Simulation summary

Compound & Space group & Case & Theory & D(E) averaged from about 0.4 eV below to about 0.4 eV above E$_F$ [states/eV per atom] \\
\hline
In$_7$As$_3$Sb$_4$ & C2/m & Hg$_\text{In}$ defect (next to 1 As and 5 Sb), site fraction 1/21 & HSE06 hybrid DFT & 0.414 \\
V$_{10}$Si$_6$C & P$\bar{3}$1m & Nb$_\text{V}$ defect (site 3 of 3), site fraction 1/20 & r2SCAN meta-GGA & 0.646 \\